Simulation summary

- low-density amorphous InGaZnO4 (5.53 g/cm³), O atom (bonded to 1 In and 2 Ga; 3.04 Å from the defect) at an O vacancy holding two H (charge 0; as two H on metals; the missing O was bonded to 2 In and 2 Zn; nearest metals In at 2.0 Å, Zn at 2.2 Å, In at 2.3 Å, Zn at 2.5 Å and Zn at 3.5 Å): LAK on r2SCAN geometries (remark: such values missed their lab check; a learned potential made the glass) ¹⁷O NMR quadrupolar coupling parameter C_Q 3.72 MHz
- adsorbate-free Mo(110), surface Mo atom (bonded to 10 Mo, and to S of the adsorbate; level with the adsorbate-free surface's top heavy atom; one of 2 alike) beside intact adsorbed BuSH, adsorbate coverage of 0.89 per nm²: RPBE ΔSCF on r2SCAN+rVV10 geometries (remark: its lab check passed, but had no case like this; at best metastable, as a reacted form is lower) Mo 3d5/2 core-level binding energy (CLBE, Fermi-level reference, aligned to one measured peak) 227.69 eV, molybdenum 3d5/2 core-electron binding energy shift (ΔCEBE) from the same level in the substrate -0.21 eV
- the gas-phase dissociation GaH3(NH3) → GaH2(NH3) + H: B2GP-PLYP-D3(BJ)//ωB97X-D3(BJ) (remark: not checked against measurements) bond dissociation energy at 0 K 3.49 eV
- aqueous conversion of [CeO(H2O)6]²⁺ (pentagonal bipyramidal, singlet) to [CeO(H2O)5]²⁺ (octahedral, singlet), equation balanced using liquid H2O: LC-ωPBE-D3(BJ)/SMD//B3LYP-D4 with no outer waters (remark: not checked against measurements) standard Gibbs free energy change at 25 °C 2.1 kJ mol⁻¹
- monoclinic O2Zr, Ru_Zr, in the q = -2 charge state: DFT-r2SCAN Bader effective charge of an individual O atom at a distance of 3.7 Å from the defect center -1.30 e, average Bader charge of 2 Zr atoms 3.9 Å from the defect center 2.63 e
- gaseous AgCl(N2)⁻, doublet, in loosely held pieces, anion of: chloro(dinitrogen)silver: ωB97X-D3(BJ) harmonic wave number ν̃ of vibration 1 of 6 in order of increasing energy 24 cm⁻¹, harmonic wave number ν̃ of vibration 2 of 6 in order of increasing energy 47 cm⁻¹, harmonic wave number ν̃ of vibration 3 of 6 in order of increasing energy 63 cm⁻¹, harmonic wave number ν̃ of vibration 4 of 6 in order of increasing energy 68 cm⁻¹, harmonic wave number ν̃ of vibration 5 of 6 in order of increasing energy 223 cm⁻¹, harmonic wave number ν̃ of vibration 6 of 6 in order of increasing energy 2496 cm⁻¹
- SiO2(101) surface in the α-cristobalite phase with a silanol number of 4.9 OH/nm² (single silanols), etch step (*NH)(*O)2SiF + HF(g) → (*NH)(*O)SiF2 + *OH (HF breaking the Si-O back bond; NH in place of one of the site's O neighbours), 1.63 nm² surface cell: r2SCAN+rVV10 (remark: not checked against measurements) E_ads = E(surface + reactant) − E(surface) − E(reactant) -0.69 eV, energy of the product state with respect to the non-interacting reactants 0.32 eV, relative energy of the product at the best site found (separated reactants as zero) -0.42 eV
- gas-phase reaction Ti(CH3)2Cp2 → Ti(CH3)Cp2 + CH3: a collision-limit estimate on ωB97M-V//PBE0-D3(BJ) with Lindemann falloff (remark: not checked against measurements) log10 of the upper-bound first-order rate constant (s⁻¹) at 300 °C under 100 Pa of N2 4.1